First-principles data

Within harmonic transition-state theory on RPBE//rev-vdW-DF2, the reaction CH3CHCHC* → CH3CCHC* + H* on Rh(100) is found to have a log10 of the forward rate coefficient in s⁻¹ at 200 °C of 4.3, a log10 of the forward rate coefficient in s⁻¹ at 300 °C of 5.8, a log10 of the forward rate coefficient in s⁻¹ at 400 °C of 6.8 and a common logarithm of the rate constant of the back reaction in s⁻¹ per site, at 300 °C and unit coverages of 7.1. the reaction Ni(CH2CHCH2)2* → Ni(CH2CHCH2)* + CH2CHCH2* on Ni/Si-terminated NiSi(111) precovered with 2.6 H per nm² (1.16 nm² cell) was studied in harmonic transition-state theory on optB88-vdW//rev-vdW-DF2 (remark: the same calculation in rev-vdW-DF2 missed its lab check on clean surfaces' barriers; the layer rearranges into a higher form than its reference, and a lower one may exist; may be too fast, as any rise to the separated fragments isn't counted), where its log10 of the forward rate coefficient in s⁻¹ at 200 °C equals 6.7, its log10 of the forward rate coefficient in s⁻¹ at 300 °C equals 7.7, its log10 of the forward rate coefficient in s⁻¹ at 400 °C equals 8.5 and its log10 of the probability of reaction per impinging gas molecule at 300 °C, provided the layer does not block it equals 0.0. Within harmonic transition-state theory on rev-vdW-DF2, *SiHF → *SiF + *H over Ir(100) (remark: this method missed its lab check on barriers; the saddle is mainly another motion than the bond's breaking) is found to have a log10 of the forward rate coefficient in s⁻¹ at 200 °C of 12.3, a log10 of the forward rate coefficient in s⁻¹ at 300 °C of 12.3, a log10 of the forward rate coefficient in s⁻¹ at 400 °C of 12.4 and a common logarithm of the rate constant of the back reaction in s⁻¹ per site, at 300 °C and unit coverages of -1.8. the reaction Al(dmap)* → Al* + dmap* on Al-terminated NiAl(100) (dmap: 1-dimethylamino-2-propoxide) was studied in harmonic transition-state theory on optB88-vdW//rev-vdW-DF2 (remark: the same calculation in rev-vdW-DF2 missed its lab check on barriers; DFT didn't follow the whole path), where its log10 of the forward rate coefficient in s⁻¹ at 200 °C equals 3.1, its log10 of the forward rate coefficient in s⁻¹ at 300 °C equals 4.8, its log10 of the forward rate coefficient in s⁻¹ at 400 °C equals 6.0 and its common logarithm of the rate constant of the back reaction in s⁻¹ per site, at 300 °C and unit coverages equals 2.1. Within harmonic transition-state theory on rev-vdW-DF2, the reaction Hf(NH2)CpCl2* → Hf(NH2)CpCl* + Cl* on Hf/N-terminated HfN(100) (remark: this method missed its lab check on barriers) is found to have a log10 of the forward rate coefficient in s⁻¹ at 200 °C of 9.6, a log10 of the forward rate coefficient in s⁻¹ at 300 °C of 10.2 and a log10 of the forward rate coefficient in s⁻¹ at 400 °C of 10.5. the CH3CCHC(CH3)O* → CH3C(O)CHCCH2* + H* step on a η2-CuAl(001) slab with Al/Cu termination, Miller indices referred to axes b < c < a was studied in harmonic transition-state theory on r2SCAN+rVV10//rev-vdW-DF2 (remark: the same calculation in rev-vdW-DF2 missed its lab check on barriers), where its log10 of the forward rate coefficient in s⁻¹ at 200 °C equals 6.2, its log10 of the forward rate coefficient in s⁻¹ at 300 °C equals 7.4, its log10 of the forward rate coefficient in s⁻¹ at 400 °C equals 8.2 and its common logarithm of the rate constant of the back reaction in s⁻¹ per site, at 300 °C and unit coverages equals 7.4. Within harmonic transition-state theory on r2SCAN+rVV10//rev-vdW-DF2, the reaction N2H4* → 2 NH2* on Ru(0001) precovered with 2.0 tmm per nm² (1.02 nm² cell, tmm: trimethylenemethane) (remark: the same calculation in rev-vdW-DF2 missed its lab check on clean surfaces' barriers) is found to have a log10 of the forward rate coefficient in s⁻¹ at 200 °C of 9.9, a log10 of the forward rate coefficient in s⁻¹ at 300 °C of 10.5, a log10 of the forward rate coefficient in s⁻¹ at 400 °C of 10.9 and a common logarithm of the rate constant of the back reaction in s⁻¹ per site, at 300 °C and unit coverages of -7.7. the reaction Co(CH3C(O)CHC(CH2)O)(acac)2* → Co(acac)2* + CH3C(O)CHC(CH2)O* on Co(0001) (acac: acetylacetonate) was studied in harmonic transition-state theory on RPBE//rev-vdW-DF2 (remark: close to its periodic image, so may depend on the cell's size; only an estimate, as no saddle converged), where its log10 of the forward rate coefficient in s⁻¹ at 200 °C equals -6.6, its log10 of the forward rate coefficient in s⁻¹ at 300 °C equals -3.6, its log10 of the forward rate coefficient in s⁻¹ at 400 °C equals -1.4 and its common logarithm of the rate constant of the back reaction in s⁻¹ per site, at 300 °C and unit coverages equals -0.8. Within harmonic transition-state theory on RPBE//rev-vdW-DF2, the reaction C2H2* → 2 CH* on Al/Co-terminated CoAl(110) precovered with 4.4 AlCl per nm² (0.91 nm² cell) (remark: the barrier may be too high, as the path starts above the reactants' lowest state) is found to have a log10 of the forward rate coefficient in s⁻¹ at 200 °C of -5.3, a log10 of the forward rate coefficient in s⁻¹ at 300 °C of -2.1, a log10 of the forward rate coefficient in s⁻¹ at 400 °C of 0.1 and a common logarithm of the rate constant of the back reaction in s⁻¹ per site, at 300 °C and unit coverages of -0.1. the CH3CH(CH2)CH3* → CH3C(CH2)CH3* + H* step on the (101) face of Al/Cu-terminated θ-CuAl2 was studied in harmonic transition-state theory on rev-vdW-DF2 (remark: this method missed its lab check on barriers), where its log10 of the forward rate coefficient in s⁻¹ at 200 °C equals 3.1, its log10 of the forward rate coefficient in s⁻¹ at 300 °C equals 4.8, its log10 of the forward rate coefficient in s⁻¹ at 400 °C equals 6.0 and its common logarithm of the rate constant of the back reaction in s⁻¹ per site, at 300 °C and unit coverages equals 7.5. Within harmonic transition-state theory on RPBE//rev-vdW-DF2, the reaction CH3C(CH2)CH3* → CH3C(CH)CH3* + H* on Si-terminated Mo5Si3(110) is found to have a log10 of the forward rate coefficient in s⁻¹ at 200 °C of 4.3, a log10 of the forward rate coefficient in s⁻¹ at 300 °C of 5.8, a log10 of the forward rate coefficient in s⁻¹ at 400 °C of 6.8, a common logarithm of the rate constant of the back reaction in s⁻¹ per site, at 300 °C and unit coverages of 7.9 and a log10 of the reactive uptake coefficient per gas-surface collision at T = 300 °C of -8.5. the reaction Al(acac)I2* → Al(acac)I* + I* on Al-terminated Ni2Al3(10-11) (acac: acetylacetonate) was studied in harmonic transition-state theory on r2SCAN+rVV10//rev-vdW-DF2 (remark: the same calculation in rev-vdW-DF2 missed its lab check on barriers; no saddle, as the path falls straight to the products), where its log10 of the forward rate coefficient in s⁻¹ at 200 °C equals 11.8, its log10 of the forward rate coefficient in s⁻¹ at 300 °C equals 11.9, its log10 of the forward rate coefficient in s⁻¹ at 400 °C equals 12.0, its common logarithm of the rate constant of the back reaction in s⁻¹ per site, at 300 °C and unit coverages equals 6.4 and its log10 of the reactive uptake coefficient per gas-surface collision at T = 300 °C equals 0.0.